{"formula": "TiSi2", "sg": "Cmcm", "case": "P trapped at a vacancy of Si, the lowest of the inequivalent Si sites, P next to 2 Si and 6 Ti", "xc": "r²SCAN", "partial charge on phosphorus from Bader analysis [e]": -1.46, "volume of the P atom's Bader basin [Å³]": 18.7}
{"formula": "zinc-blende gallium phosphide", "sg": "F4̄3m", "case": "phosphorus vacancy defect (VP), charge -3, atom: P with 4 Ga at 2.32 to 2.42 Å, 3.9 Å from the defect", "xc": "r²SCAN", "remark": "metastable, as the same atoms form a lower defect; the vacancy's electrons may be shared out unevenly", "net Bader charge on P in the ground state [e]": -0.82, "Bader charge difference Δq of P (defective minus pristine crystal) [e]": -0.02}
{"formula": "zirconium silicate (ZrSiO₄)", "sg": "I4₁/amd", "case": "phosphorus-hydrogen pair (P_{Si}–Hᵢ), charge -2, atom: P with 1 H at 1.38 Å, 3 O at 1.66 to 1.81 Å and 1 Si at 2.48 Å, part of the defect", "xc": "r²SCAN", "net Bader charge on P in the ground state [e]": 2.12}
{"formula": "fluorinated monoclinic HfO2(001), with 7.6 bridging F per nm²", "case": "P atom (bonded to 3 H, and to Hf of the surface) of intact adsorbed PH3, coverage 0.95 per nm²", "xc": "r2SCAN on r2SCAN+rVV10 geometries", "remark": "one of several forms of this termination; the surface is metastable, as it has a lower form", "net Bader charge of the phosphorus atom in the ground state [e]": 1.49, "Bader charge on P in the core-hole state, including the charge of the hole [e]": 0.30, "Bader electron gain ΔN of the adsorbate in response to core ionization (overestimates the transferred charge)": 0.19}